Within DFT (LDA), Sn3PbS4 [Pm-3m, No. 221] (remark: doubtful: the cell and its end members may not have kept one structure) is found to have a PbS–SnS mixing energy (Fm-3m endmembers as reference) of 3.405 meV per atom.